Simulation summary

| Compound | System | Functional | Remark | Valence band maximum below the vacuum level [eV] |
|---|---|---|---|---|
| BiOF | two-dimensional structure | r2SCAN meta-GGA | - | 7.15 |
| Sn$_{2}$PtS$_{6}$ | two-dimensional structure | HSE06 hybrid DFT | - | 7.02 |
| SnInBiTe$_{4}$ | two-dimensional structure | revTPSS | doubtful | 5.18 |
| NpTeO$_{5}$ | two-dimensional structure | HSE06 hybrid DFT | - | 7.83 |